When HfZr3Bi4 (Pmmn) is calculated with HSE03, the density of states within about 0.4 eV of the Fermi level is 0.512 states/eV per atom.
When a neutral vacancy on the silver sublattice in Co4Ni3Ag (No. 10) (32-atom cell) is calculated with PBEsol, the density of states within about 0.4 eV of the Fermi level is 1.170 states/eV per atom, the spin polarisation near the Fermi level is -69.85 %, the net spin moment of the cell is 34.82 μB and the largest spin moment on one atom is 1.795 μB.
When neutral antisite hafnium on the germanium sublattice in HfRh6Ge3P (No. 187) (33-atom cell) is calculated with r²SCAN+D3(BJ)+SOC, the density of states within about 0.4 eV of the Fermi level is 0.436 states/eV per atom.
When V3B4 (No. 12) is calculated with r2SCAN, the density of states within about 0.4 eV of the Fermi level is 0.379 states/eV per atom.
When neutral antisite aluminum on the titanium sublattice (site 1 of 2) in Ti2AlC (No. 160) (64-atom cell) is calculated with r2SCAN, the density of states within about 0.4 eV of the Fermi level is 0.400 states/eV per atom.
When CaRh6As4 (No. 187) is calculated with r²SCAN+D3(BJ)-ATM, the density of states within about 0.4 eV of the Fermi level is 0.446 states/eV per atom.
When Ta5V5Si6 (No. 38) is calculated with optB88-vdW, the density of states within about 0.4 eV of the Fermi level is 0.707 states/eV per atom.
When Li substituting for Cu (4-fold site) in Ba2MgCu3Sb4 (C222) (1 in 9) is calculated with BEEF-vdW, the density of states within about 0.4 eV of the Fermi level is 0.155 states/eV per atom.